According to SevenNet-l3i5 (machine-learned potential), rhombohedral magnesium zinc oxide (Mg3Zn4O7) (R3m) (-1% biaxial strain parallel to (11-20)) has an energy relative to the unstrained cell of 1.631 meV/atom and a mean in-plane stress, positive in tension of -2.107 GPa.
According to rigid-ion Morse (force field), orthorhombic TiSiO4 (Cmmm) (under uniaxial strain of -1.5% in the [100] direction) has an energy relative to the unstrained cell of 2.272 meV/atom and a uniaxial stress, positive in tension of -5.257 GPa.
According to DFT (r2SCAN), orthorhombic CdGeAs2 (Aem2) (+0.8% biaxial strain parallel to (100)) has an energy relative to the unstrained cell of 1.069 meV/atom and a mean in-plane stress, positive in tension of 0.884 GPa.
At the PET-MAD-S 1.6 (machine-learned potential) level, rhombohedral La2NP (R-3m) (-3% biaxial strain parallel to (0001)) shows an energy relative to the unstrained cell of 19.79 meV/atom and a mean in-plane stress, positive in tension of -5.071 GPa.
According to DFT (PBEsol), CdMgGa4O8 (F-43m) (+2% biaxial strain in the (001) plane) has an energy relative to the unstrained cell of 4.327 meV/atom and a mean in-plane stress, positive in tension of 3.240 GPa.
At the EAM (force field) level, tetragonal Fe-Co-Ni compound Fe4Co5Ni (P4/mmm) (under uniaxial strain of -3% in the [100] direction) shows an energy relative to the unstrained cell of 1.679 meV/atom and a uniaxial stress, positive in tension of -1.623 GPa.
At the DFT (PBEsol) level, orthorhombic Nb-W compound NbW6 (Fmmm) (under uniaxial strain of -3% in the [100] direction) shows an energy relative to the unstrained cell of 20.13 meV/atom and a uniaxial stress, positive in tension of -13.54 GPa.
At the SevenNet-l3i5 (machine-learned potential) level, FePtPdNi (Pmmm) (-1.5% biaxial strain in the (010) plane) shows an energy relative to the unstrained cell of 3.702 meV/atom and a mean in-plane stress, positive in tension of -2.926 GPa.
According to DFT (PBE), tetragonal sodium lanthanum titanium oxide (NaLaTi2O6) (P4/mmm) (+5.4% shear, axes [100] and [001]) has an energy relative to the unstrained cell of 8.870 meV/atom and a shear stress of 4.397 GPa.
According to RPBE, rhombohedral magnesium zinc oxide (MgZnO2) (R3m) (+2.4% biaxial strain in (0001), no Poisson relaxation) has an energy relative to the unstrained cell of 11.53 meV/atom and a mean in-plane stress, positive in tension of 5.964 GPa.
According to DFT (PBEsol), monoclinic Pt-Pd-Au compound PtPdAu2 (P2/m) (under uniaxial strain of +0.75% in the [100] direction) has an energy relative to the unstrained cell of 0.501 meV/atom and a uniaxial stress, positive in tension of 1.250 GPa.
At the PBE+D3(BJ) level, trigonal SnGeSSe3 (P3m1) (-0.8% biaxial strain parallel to (0001)) shows an energy relative to the unstrained cell of 1.330 meV/atom and a mean in-plane stress, positive in tension of -1.126 GPa.
At the GFN1-xTB (tight binding) level, monoclinic cobalt nickel silicide (Co3Ni2Si10) (C2/m) (under uniaxial strain of -1% in the [100] direction) shows an energy relative to the unstrained cell of 0.531 meV/atom and a uniaxial stress, positive in tension of -1.293 GPa.
At the DFT (PBEsol) level, rocksalt InN (+1.6% [001] uniaxial strain, lateral dimensions fixed) shows an energy relative to the unstrained cell of 2.945 meV/atom and a uniaxial stress, positive in tension of 4.333 GPa.
According to PET-OMat-S+D3(BJ) (machine-learned potential), monoclinic gallium aluminum oxide (Ga3AlO6) (Cm) (under uniaxial strain of +1% in the [010] direction) has an energy relative to the unstrained cell of 0.896 meV/atom and a uniaxial stress, positive in tension of 2.764 GPa.
According to MACE-MPA-0 (machine-learned potential), rhombohedral Rh-Co-Pt compound RhCo3Pt (R3m) (+1.6% biaxial strain in (0001), no Poisson relaxation) has an energy relative to the unstrained cell of 10.69 meV/atom and a mean in-plane stress, positive in tension of 7.904 GPa.
According to Stillinger-Weber (force field), wurtzite ZnSe (P6_3mc) (+2% biaxial strain parallel to (0001)) has an energy relative to the unstrained cell of 6.591 meV/atom and a mean in-plane stress, positive in tension of 2.383 GPa.
At the SevenNet-0 (machine-learned potential) level, orthorhombic Co-Pt-Cu-Al compound Co3Pt2Cu3Al8 (Pmm2) (+2.4% biaxial strain parallel to (001)) shows an energy relative to the unstrained cell of 2.579 meV/atom and a mean in-plane stress, positive in tension of 1.168 GPa.
According to PET-OMat-S (machine-learned potential), cubic Ta-Ag compound TaAg3 (Pm-3m) (under uniaxial strain of +3% in the [111] direction) has an energy relative to the unstrained cell of 5.003 meV/atom and a uniaxial stress, positive in tension of 2.995 GPa.
At the PET-OMat-S (machine-learned potential) level, monoclinic Fe-Co-Pt compound Fe3CoPt4 (C2/m) (under uniaxial strain of -0.5% in the [001] direction) shows an energy relative to the unstrained cell of 0.251 meV/atom and a uniaxial stress, positive in tension of -1.207 GPa.
At the PET-OMat-S (machine-learned potential) level, cubic magnesium copper oxide (Mg3CuO4) (Pm-3m) (-0.5% biaxial strain parallel to (001)) shows an energy relative to the unstrained cell of 0.401 meV/atom and a mean in-plane stress, positive in tension of -1.385 GPa.
According to MACE-MPA-0 (machine-learned potential), monoclinic AlNbO4 (C2/m) (+1.8% shear strain between [001] and [010]) has an energy relative to the unstrained cell of 0.884 meV/atom and a shear stress of 1.274 GPa.
According to PET-OMat-S (machine-learned potential), VFe (Pm-3m) (-1% biaxial strain in the (001) plane) has an energy relative to the unstrained cell of 1.016 meV/atom and a mean in-plane stress, positive in tension of -1.484 GPa.
According to DFT (PBEsol), Au2In3Sb (R3m) (+2% biaxial strain in the (0001) plane, other dimensions held) (remark: doubtful) has an energy relative to the unstrained cell of 9.177 meV/atom.
At the DFT (LDA) level, tetragonal Pb4SnS3Te2 (I4mm) (+1.5% biaxial strain parallel to (001)) shows an energy relative to the unstrained cell of 4.992 meV/atom and a mean in-plane stress, positive in tension of 1.914 GPa.
At the PET-MAD-S 1.6+D3(BJ) (machine-learned potential) level, an atomically thin sheet of HfZrN2Br2 (uniaxial ΔL/L0 = +3% along the in-plane direction orthogonal to a shortest lattice vector) shows an energy relative to the unstrained cell of 6.501 meV/atom and a uniaxial stress, positive in tension of 3.662 N/m.
At the PET-OMAD-S (machine-learned potential) level, antiperovskite Cr3GaN (+3% [111] uniaxial strain, lateral dimensions fixed) shows an energy relative to the unstrained cell of 10.53 meV/atom and a uniaxial stress, positive in tension of 10.02 GPa.
At the PET-MAD-S 1.6 (machine-learned potential) level, NiSb2 (Pnnm) (-1.5% biaxial strain in the (010) plane, other dimensions held) shows an energy relative to the unstrained cell of 6.111 meV/atom and a mean in-plane stress, positive in tension of -3.173 GPa.
At the DFT (r2SCAN) level, cubic ScN (+1.12% shear, axes [110] and [001]) shows an energy relative to the unstrained cell of 0.801 meV/atom and a shear stress of 1.996 GPa.
According to WC, trigonal Ga2NP (P3m1) (-3% biaxial strain parallel to (0001)) (remark: doubtful: it includes the strain energy of another functional's geometry) has an energy relative to the unstrained cell of 12.63 meV/atom.
At the PBE+D3(BJ) level, rhombohedral hafnium telluride (Hf3Te4) (R-3m) (+0.75% biaxial strain parallel to (0001)) (remark: doubtful) shows an energy relative to the unstrained cell of 0.812 meV/atom.
At the GFN1-xTB (tight binding) level, 4H-SiC (-1.6% biaxial strain parallel to (0001)) shows an energy relative to the unstrained cell of 9.138 meV/atom and a mean in-plane stress, positive in tension of -8.295 GPa.